First-principles data

- monoclinic Fe5CoGe6 (space group P2/m, #10): BEEF-vdW N(E) within ~0.4 eV of EF 0.769 states/eV per atom, spin polarization around the Fermi energy -39.79 %